First-principles data

pair of neutral Ne and Nb atoms in vacuum, lowest-energy electronic state found
functional: scalar-relativistic r2SCAN
E_HOMO at R = 1.1 Å: -3.80 eV
E_HOMO at R = 1.2 Å: -3.49 eV
E_HOMO at R = 1.3 Å: -3.45 eV
E_HOMO at R = 1.4 Å: -2.42 eV
E_HOMO at R = 1.5 Å: -2.68 eV
E_HOMO at R = 1.6 Å: -2.93 eV

an isolated pair of neutral F and Zn atoms, lowest electronic state found
functional: scalar-relativistic r2SCAN
E_HOMO at R = 0.15 Å: -1.37 eV
E_HOMO at R = 0.2 Å: -1.74 eV
E_HOMO at R = 0.25 Å: -1.93 eV
E_HOMO at R = 0.3 Å: -4.73 eV
E_HOMO at R = 0.35 Å: -3.92 eV
E_HOMO at R = 0.4 Å: -3.58 eV

pair of neutral V and Rh atoms in vacuum, lowest-energy electronic state found
functional: scalar-relativistic r2SCAN
E_HOMO at R = 1.2 Å: -3.27 eV
E_HOMO at R = 1.3 Å: -3.17 eV
E_HOMO at R = 1.4 Å: -3.02 eV
E_HOMO at R = 1.5 Å: -2.66 eV
E_HOMO at R = 1.6 Å: -2.91 eV
E_HOMO at R = 1.8 Å: -3.38 eV

pair of neutral Ni and Ta atoms in vacuum, lowest-energy electronic state found
functional: scalar-relativistic r2SCAN
E_HOMO at R = 0.8 Å: -4.66 eV
E_HOMO at R = 0.9 Å: -4.50 eV
E_HOMO at R = 1 Å: -4.40 eV
E_HOMO at R = 1.1 Å: -4.28 eV
E_HOMO at R = 1.2 Å: -4.11 eV
E_HOMO at R = 1.3 Å: -3.87 eV